First-principles data

tetragonal MgSn$_{2}$Y (space group I$\bar{4}$2m, #121), neutral Mg-on-Y antisite (Mg$_{Y}$) (12-fold site), 32-atom supercell, referenced to the pure elements
functional: HSE06
remark: doubtful: it includes the strain energy of another functional's geometry
E$_{form}$: 2.46 eV

hexagonal Hf$_{5}$Sn$_{3}$ (space group P6$_{3}$/mcm, #193), neutral native Sn interstitial (Sn$_{i}$), Hf-rich limit, 32-atom supercell
functional: HSE06
remark: doubtful: it includes the strain energy of another functional's geometry
E$_{form}$: 1.16 eV

Sc2Pd8Te (space group P4/mmm), neutral Pd-on-Sc antisite, 33-atom cell, from the pure elements
functional: HSE06
remark: doubtful: it includes the strain energy of another functional's geometry
E$_{form}$: 4.02 eV

HfWMo2Si8 (space group Cmmm), neutral H interstitial, 24-atom cell, from the pure elements
functional: MACE-MPA-0 (machine-learned potential)
E$_{form}$: 0.53 eV

In7Al (space group Fm-3m), neutral In vacancy (next to 2 Al and 10 In), 32-atom cell, Al-rich
functional: HSE06
remark: doubtful: it includes the strain energy of another functional's geometry
E$_{form}$: 0.10 eV

tetragonal CaIn$_{9}$La$_{2}$ (space group P4/mmm, #123), neutral La vacancy defect (Vac$_{La}$), 24-atom supercell, referenced to the pure elements
functional: AM05
remark: doubtful: it includes the strain energy of another functional's geometry
E$_{form}$: 3.04 eV

cubic Cr$_{2}$Ru (space group Fd$\bar{3}$m, #227), neutral Ru vacancy defect (Vac$_{Ru}$), Cr-rich limit, 24-atom supercell
functional: WC
remark: doubtful: it includes the strain energy of another functional's geometry
E$_{form}$: 4.17 eV

monoclinic Ge$_{4}$Se$_{4}$SnTe (space group Cm, #8), neutral native Te interstitial (Te$_{i}$), 30-atom supercell, referenced to the pure elements
functional: mBEEF
remark: doubtful: it includes the strain energy of another functional's geometry
E$_{form}$: 2.38 eV

Rb2PdF2Cl2 (space group Pmm2), neutral Cl vacancy, 28-atom cell, from the pure elements
functional: r2SCAN+D3(BJ)
E$_{form}$: 2.68 eV

hexagonal HfIn$_{2}$Pt$_{4}$Sc (space group P$\bar{6}$m2, #187), neutral Hf vacancy defect (Vac$_{Hf}$), 32-atom supercell, referenced to the pure elements
functional: r2SCAN
E$_{form}$: 3.88 eV

trigonal S$_{7}$SeV$_{2}$W$_{2}$ (space group P3m1, #156), neutral vanadium-on-W antisite (site 2 of 2), 36-atom supercell, referenced to the pure elements
functional: rVV10
E$_{form}$: -0.21 eV

monoclinic Ge$_{5}$S$_{2}$Se$_{2}$Te (space group Cm, #8), neutral Se vacancy defect (Vac$_{Se}$) (site 2 of 2), 30-atom supercell, referenced to the pure elements
functional: rev-vdW-DF2
remark: doubtful: it includes the strain energy of another functional's geometry
E$_{form}$: 2.20 eV

Fe2CoAl4 (space group I4/mmm), neutral Co vacancy, 28-atom cell, from the pure elements
functional: r2SCAN
E$_{form}$: 1.07 eV

monoclinic As$_{3}$Ga$_{6}$NP$_{2}$ (space group C2, #5), neutral H interstitial (H$_{i}$), 36-atom supercell, referenced to the pure elements
functional: PET-OMAD-S (machine-learned potential)
E$_{form}$: 0.12 eV

rhombohedral CGe$_{6}$ (space group R3m, #160), neutral native C interstitial (C$_{i}$), C-rich limit, 42-atom supercell
functional: PBEsol
E$_{form}$: 1.11 eV

trigonal MoS$_{5}$TeW$_{2}$ (space group P3m1, #156), neutral Mo vacancy defect (Vac$_{Mo}$), 36-atom supercell, referenced to the pure elements
functional: rVV10
E$_{form}$: 6.01 eV